Computed values

- AlIn2GaN4 (space group Cm), +0.75% shear strain between [010] and [100]: TPSS m_e* 0.09 m0
- Sn3N4 (space group I-43d): GGA-PBE (remark: doubtful: the gap is so narrow that the bands may be inverted) m_e* 0.13 m0
- HgZn3S4 (space group P3m1), -0.75% biaxial strain in the (0001) plane: GGA-PBE m_e* 0.13 m0
- tetragonal InAlN2 (space group P4/mmm, tetragonal), at the lattice parameters of ScInN2: GGA-PBEsol m_e* 0.11 m0
- trigonal MoW3S2Se6 (space group P3m1, trigonal), +1.6% equibiaxial strain in (0001), other strain components zero: DFT-LDA (remark: doubtful: the gap is so narrow that the bands may be inverted) m_e* 0.69 m0
- tetragonal Pb2F2ClBr (space group P4mm, tetragonal), -3% [100] uniaxial strain: r²SCAN m_e* 0.47 m0
- tetragonal LaCsSb2O7 (space group P4/mmm, tetragonal): r²SCAN m_e* 0.28 m0
- tetragonal AlGaScN3 (space group I4mm, tetragonal): mBJ (remark: doubtful) m_e* 0.41 m0
- BaMgHfTiO6 (space group F-43m): GGA-PBEsol m_e* 0.35 m0
- monoclinic SnSiO4 (space group P2, monoclinic): GGA-PBEsol m_e* 0.46 m0
- orthorhombic Hf2PbBaO6 (space group Pmm2, orthorhombic), +2.4% [001] uniaxial strain: GGA-PBE m_e* 0.99 m0
- monoclinic CO2 (space group C2, monoclinic), under biaxial strain of -4.5% in the (001) plane: GGA-PBEsol (remark: doubtful) m_e* 1.81 m0